Computed values

According to rev-vdW-DF2, the reaction cyclo[C(O)CCHCH2CCHCHCH2]* → cyclo[C(O)CCHCHCCHCHCH2]* + H* on Rh(211) (remark: this method missed its lab check) has a reaction barrier measured from the adsorbed reactant of 0.57 eV.
According to r2SCAN+rVV10//rev-vdW-DF2, the elementary step MoO(OH)Br₂* + * → MoOBr₂* + OH* on Mo(110) (remark: the same calculation in rev-vdW-DF2 missed its lab check; further bonds break past the saddle) has a reaction barrier measured from the adsorbed reactant of 0.98 eV.
According to rev-vdW-DF2, the reaction SiClOC(CH3)(CHC(CH3)(O))* → acac* + SiCl* on Si-terminated NiSi2(111) (acac: acetylacetonate) (remark: this method missed its lab check) has a reaction barrier measured from the adsorbed reactant of 1.24 eV.
At the r2SCAN+rVV10//rev-vdW-DF2 level, the surface reaction SiH₂N(C(CH₃)(NCH₃))(CH₃)(ads) → Me-amd(ads) + SiH₂(ads) on Ru(0001) (Me-amd: N,N'-dimethylacetamidinate) (remark: the same calculation in rev-vdW-DF2 missed its lab check) shows a reaction barrier measured from the adsorbed reactant of 0.38 eV.
According to rev-vdW-DF2, the surface step SiHOC(CH₃)(CHC(CH₃)(O))* → acac* + SiH* on the Ni/Si-terminated NiSi(111) surface (acac: acetylacetonate) (remark: this method missed its lab check) has a reaction barrier measured from the adsorbed reactant of 0.53 eV.
According to optB88-vdW//rev-vdW-DF2, Al(CH₃)Br* → AlBr* + CH₃* on Al/Sc-terminated Al₃Sc(111) (remark: the same calculation in rev-vdW-DF2 missed its lab check) has a reaction barrier measured from the adsorbed reactant of 1.18 eV.
At the r2SCAN+rVV10//rev-vdW-DF2 level, the reaction CH3CH* → CH2CH* + H* on Ir(111) (remark: the same calculation in rev-vdW-DF2 missed its lab check) shows a reaction barrier measured from the adsorbed reactant of 0.29 eV.
At the optB88-vdW//rev-vdW-DF2 level, the reaction Si(CH3)3(N(C(CH3)(NCH3))(CH3))* → Me-amd* + Si(CH3)3* on Cu(111) (Me-amd: N,N'-dimethylacetamidinate) (remark: the same calculation in rev-vdW-DF2 missed its lab check) shows a reaction barrier measured from the adsorbed reactant of 1.36 eV and an apparent activation energy relative to the gas-phase reactant of 0.21 eV.